DFT results

Compound; Space group; System; Theory; Result
AlAs3Ga2; #119; -2.4% (001) biaxial strain; PBEsol; "total energy per atom referenced to zero strain 9.862 meV atom⁻¹; mean in-plane normal stress in the tension-positive convention -2.929 GPa"
CsH3Sr; #221; +2% uniaxial deformation along [001]; PBEsol; "total energy per atom referenced to zero strain 1.101 meV atom⁻¹; uniaxial stress (+ tensile, − compressive) 0.858 GPa"